Computed values

CuCo(11-20) surface [P-6m2], 7.5 Å film / PBE / surface formation energy 1.9 J/m²
Zr2HfN3(10-10) surface [P-3m1], 8.3 Å film / vdW-DF-cx (remark: doubtful: it includes the strain energy of another functional's geometry) / surface formation energy 3.1 J/m²
WHfO4(100) surface [Cmmm], 13.5 Å film / r2SCAN (remark: doubtful: it includes the strain energy of another functional's geometry) / surface formation energy 0.9 J/m²
rock-salt TaC [Fm-3m], (001) surface, 9.0 Å film / PET-OMat-S (machine-learned potential) / surface formation energy 1.2 J/m²; vs measured: TaC (phase not stated): mean surface energy 1.29 J/m² (1373 K)
ordered CdS0.5Se0.5(11-20) surface [R-3m], 7.9 Å film / PET-MAD-S 1.6 (machine-learned potential) / surface formation energy 0.6 J/m²
MoN [P63/mmc], (11-20) surface, 7.0 Å film / r2SCAN / surface formation energy 2.6 J/m²
pyrite-type palladium diselenide(110) surface, 4.4 Å film / PBE / surface formation energy 0.5 J/m²
tetragonal rutile vanadium(IV) oxide(001) surface, 5.6 Å film / LDA (remark: doubtful: it includes the strain energy of another functional's geometry) / surface formation energy 1.7 J/m²
Ir3V(111) surface [Pm-3m], 4.4 Å film / PBE (remark: doubtful: it includes the strain energy of another functional's geometry) / surface formation energy 2.7 J/m²
zinc-blende indium monoantimonide(110) surface [F-43m], 9.2 Å film / PBEsol / surface formation energy 0.4 J/m²
Zn2NiPt(110) surface [Pmmm], 6.4 Å film / r2SCAN (remark: doubtful: it includes the strain energy of another functional's geometry) / surface formation energy 1.5 J/m²
AgCu2 [P-3m1], (11-20) surface, 6.7 Å film / PET-OMAD-S (machine-learned potential) / surface formation energy 1.5 J/m²